Calculated properties

GGA-PBE run on ordered Sn0.5Ge0.5Te0.75Se0.25 (Cm) finished: mean distance from Te to its 6 nearest neighbours = 3.139 Å, mean distance from Se to its 6 nearest neighbours = 3.115 Å